Simulation summary

Crystal; Symmetry; Case; Method; Electron work function [eV]
Ca2Pd2Cu; Fdd2; (100) surface, 4.8 Å film; DFT-HSE06; 3.16